DFT results

crystal; case; theory; remark; result
gaseous GeCl3(SMe); name: trichloro(methanethiolato)germane; binary-encounter-Bethe (BEB) theory on Hartree-Fock orbitals with an ωB97M-V threshold; not checked against measurements; "total electron-impact ionization cross section at the peak 17.7 Å²; electron kinetic energy at the ionisation cross-section peak (E_peak) 70 eV"
gaseous ZrH2; name: zirconium dihydride; binary-encounter-Bethe (BEB) theory on Hartree-Fock orbitals with an ωB97M-V threshold; "not checked against measurements; Hartree-Fock's electronic state may differ from DFT's"; "total electron-impact ionization cross section at the peak 7.00 Å²; electron kinetic energy at the ionisation cross-section peak (E_peak) 52 eV"
gaseous (CH2SiH2)3; name: 1,3,5-trisilacyclohexane; binary-encounter-Bethe (BEB) theory on Hartree-Fock orbitals with an ωB97M-V threshold; -; total electron-impact ionization cross section at the peak 19.2 Å²
gaseous (SiH2O)3; name: cyclotrisiloxane; binary-encounter-Bethe (BEB) theory on Hartree-Fock orbitals with an ωB97M-V threshold; -; total electron-impact ionization cross section at the peak 13.1 Å²
gaseous As(NMe2)2; name: bis(dimethylamido)arsenic; binary-encounter-Bethe (BEB) theory on Hartree-Fock orbitals with an ωB97M-V threshold; not checked against measurements; "total electron-impact ionization cross section at the peak 19.3 Å²; electron kinetic energy at the ionisation cross-section peak (E_peak) 72 eV"
gaseous HfF4(OH2); name: aquatetrafluorohafnium; binary-encounter-Bethe (BEB) theory on Hartree-Fock orbitals with an ωB97M-V threshold; "not checked against measurements; its ionization threshold is unsure; Hartree-Fock's electronic state may differ from DFT's"; "total electron-impact ionization cross section at the peak 8.97 Å²; electron kinetic energy at the ionisation cross-section peak (E_peak) 118 eV"
gaseous TiClBr; name: bromochlorotitanium; binary-encounter-Bethe (BEB) theory on Hartree-Fock orbitals with an ωB97M-V threshold; "not checked against measurements; Hartree-Fock's electronic state may differ from DFT's"; "total electron-impact ionization cross section at the peak 10.7 Å²; electron kinetic energy at the ionisation cross-section peak (E_peak) 66 eV"
gaseous SiMeBr; name: bromo(methyl)silicon; binary-encounter-Bethe (BEB) theory on Hartree-Fock orbitals with an ωB97M-V threshold; not checked against measurements; "total electron-impact ionization cross section at the peak 10.6 Å²; electron kinetic energy at the ionisation cross-section peak (E_peak) 61 eV"
gaseous TaO(OMe)2; name: dimethoxooxotantalum; binary-encounter-Bethe (BEB) theory on Hartree-Fock orbitals with an ωB97M-V threshold; "not checked against measurements; Hartree-Fock's electronic state may differ from DFT's"; "total electron-impact ionization cross section at the peak 13.8 Å²; electron kinetic energy at the ionisation cross-section peak (E_peak) 86 eV"
gaseous HfOI2; name: diiodooxohafnium; binary-encounter-Bethe (BEB) theory on Hartree-Fock orbitals with an ωB97M-V threshold; "not checked against measurements; Hartree-Fock's electronic state may differ from DFT's"; "total electron-impact ionization cross section at the peak 14.9 Å²; electron kinetic energy at the ionisation cross-section peak (E_peak) 62 eV"
gaseous Sn(OEt); name: ethoxotin; binary-encounter-Bethe (BEB) theory on Hartree-Fock orbitals with an ωB97M-V threshold; not checked against measurements; "total electron-impact ionization cross section at the peak 11.3 Å²; electron kinetic energy at the ionisation cross-section peak (E_peak) 67 eV"
gaseous SiCl(NH2); name: amidochlorosilicon; binary-encounter-Bethe (BEB) theory on Hartree-Fock orbitals with an ωB97M-V threshold; not checked against measurements; "total electron-impact ionization cross section at the peak 8.91 Å²; electron kinetic energy at the ionisation cross-section peak (E_peak) 67 eV"
gaseous AsCl2(NEt2); name: dichloro(diethylamino)arsine; binary-encounter-Bethe (BEB) theory on Hartree-Fock orbitals with an ωB97M-V threshold; not checked against measurements; "total electron-impact ionization cross section at the peak 21.9 Å²; electron kinetic energy at the ionisation cross-section peak (E_peak) 73 eV"
gaseous BH2(NEt2); name: (diethylamino)borane; binary-encounter-Bethe (BEB) theory on Hartree-Fock orbitals with an ωB97M-V threshold; not checked against measurements; "total electron-impact ionization cross section at the peak 15.0 Å²; electron kinetic energy at the ionisation cross-section peak (E_peak) 76 eV"
gaseous Cu(NEt2); name: (diethylamido)copper; binary-encounter-Bethe (BEB) theory on Hartree-Fock orbitals with an ωB97M-V threshold; "not checked against measurements; Hartree-Fock's electronic state may differ from DFT's"; "total electron-impact ionization cross section at the peak 16.3 Å²; electron kinetic energy at the ionisation cross-section peak (E_peak) 84 eV"
gaseous WHCl2; name: dichlorohydridotungsten; binary-encounter-Bethe (BEB) theory on Hartree-Fock orbitals with an ωB97M-V threshold; "not checked against measurements; Hartree-Fock's electronic state may differ from DFT's"; "total electron-impact ionization cross section at the peak 11.2 Å²; electron kinetic energy at the ionisation cross-section peak (E_peak) 70 eV"